{"formula": "W(110)-(2×1)-O (0.5 ML, threefold hollow sites) after adsorption of 3.5 F atoms/nm²", "case": "cell area 1.13 nm²", "xc": "r2SCAN+rVV10", "remark": "from a provisional projection", "ICOHP before modification, averaged over the intact back bonds to the O and W neighbors of surface W that goes on to bind 1 added F [eV]": -2.70, "avg. ICOHP of intact W–O/W–W back bonds, after modification, surface W with 1 added F [eV]": -2.63}